According to HSEsol, a P(Te) center (6-fold site) in a sheet of VTe₅ (1 in 30) has a net spin moment of the cell of 6 μB and a largest spin moment on one atom of 1.812 μB.
According to r2SCAN+D3(BJ), a Ge(As) center (site 2 of 2) in a sheet of arsenic trioxide (As₂O₃) (1 in 8) has a net spin moment of the cell of 1 μB and a largest spin moment on one atom of 0.145 μB.
At the PBEsol+U level, Ti substituting for Nb in SrAlNbO5 (space group C2/c) (1 in 4) shows a net spin moment of the cell of 0.998 μB and a largest spin moment on one atom of 0.178 μB.
According to PBEsol+SOC, a Ti(Hf) center in HfPd₃ (space group Pm3̄m) (1 in 8) (remark: doubtful) has a net spin moment of the cell of 0.803 μB and a largest spin moment on one atom of 0.557 μB.
At the AM05 level, Re substituting for Ti in TiS2 (space group I41/amd) (1 in 8) (remark: doubtful) shows a net spin moment of the cell of 0.199 μB and a largest spin moment on one atom of 0.119 μB.
According to r2SCAN+D4, a B(P) (q = 0) center in Ga₃BN₃P (space group P3m1) (32-atom cell) (remark: doubtful: the moment doesn't fit the electron count, so bands are partly filled on this k-mesh) has a net spin moment of the cell of 0.625 μB and a largest spin moment on one atom of 0.135 μB.
According to r2SCAN, a Cd(Ni) center in barium nickelate (BaNiO₃) (space group P6₃mc) (1 in 6) has a net spin moment of the cell of 2 μB and a largest spin moment on one atom of 0.280 μB.
According to r2SCAN+rVV10, rhenium substituting for tin in delta-AuSn (space group P63/mmc) (on 1 of 16 sublattice sites) (remark: doubtful) has a net spin moment of the cell of 3.153 μB.
At the rVV10 level, a Rh(Ag) center in silver tricyanomethanide (AgC₄N₃) (space group Ima2) (16.7% Rh) (remark: doubtful: the cell isn't fully relaxed) shows a net spin moment of the cell of 2 μB and a largest spin moment on one atom of 1.369 μB.
At the r2SCAN level, an Ir(W) center in WAlO₄ (space group C2/m) (1 in 6) shows a net spin moment of the cell of 1 μB and a largest spin moment on one atom of 0.466 μB.
At the PBEsol level, Ru substituting for Nb in KNbO3 (space group P4mm) (1 in 8) shows a net spin moment of the cell of 3 μB.
At the HSE06 level, Se substituting for Cl in a sheet of CaZnAsCl (1 in 8) (remark: doubtful) shows a net spin moment of the cell of 0.000 μB and a largest spin moment on one atom of 0.000 μB.